HSE06 fit to orders, Monte Carlo gives lead iron oxide (PbFe₂O₄) (P1, No. 1) (transition: Curie) a HSE06 Curie temperature by total-energy mapping of 737 K. As measured, PbFe2O4 (phase not stated) has a Curie temperature of 708 K (sample a).
HSE06 fit to orders, Monte Carlo predicts that copper zinc oxide (Cu₂ZnO₄) (Fd3̄m, No. 227) (transition: Curie) has a HSE06 Curie temperature by total-energy mapping of 178 K.
HSE06 fit to orders, Monte Carlo gives Cr2Se2S (Pbcn) (couplings: orders-hse06, transition: Curie, tesla: 5) a HSE06 Curie temperature by total-energy mapping of 355 K.
HSE06 fit to orders, Monte Carlo gives manganese iron oxide (MnFeO₃) (P1̄, No. 2) (transition: Curie) a HSE06 Curie temperature by total-energy mapping of 453 K. When MnFeO3 (Ia-3) is measured, the Curie temperature is 40 K (approximate).
HSE06 fit to orders, Monte Carlo predicts that VSCl (Cc, No. 9) (transition: Curie) has a HSE06 Curie temperature by total-energy mapping of 161 K.
HSE06 fit to orders, Monte Carlo predicts that CrSBr (Pmmn, No. 59) (transition: Curie) has a HSE06 Curie temperature by total-energy mapping of 141 K. In the lab, CrSBr (Pmmn) shows a Curie temperature of 145.8 K (exfoliated monolayer, second harmonic generation).